| Compound | System | Theory | Remark | Result |
|---|---|---|---|---|
| V_O defect in amorphous In-Zn oxide, In/Zn = 1/3 | sample #2 (153 atoms), Fermi level at the CBM, relative to ½O₂ | DD-PBE0 | a learned potential made the glass; not checked against measurements | min. E_f over sites (charge state +2) 2.24 eV; min. E_f over sites (charge state 0) 2.69 eV |
| V_O defect in amorphous In-Ga oxide, In/Ga = 1/2 | sample #4 (180 atoms), Fermi level at the CBM, relative to ½O₂ | HSE06 (relaxed in HSE06) | a learned potential made the glass; not checked against measurements | min. E_f over sites (charge state 0) 2.72 eV |